Simulation summary

1. K6PdF12 (space group R-3): hybrid DFT (HSE06) calculated E_g 0.00 eV
2. C11H8FN3O (space group Pc): hybrid DFT (HSE06) calculated E_g 3.03 eV
3. Ba3Cu2O4Cl2 (space group Pmma): hybrid DFT (HSE06) calculated E_g 3.23 eV
4. Y4GeSiC (space group Cmcm): DFT (r2SCAN) calculated E_g 0.00 eV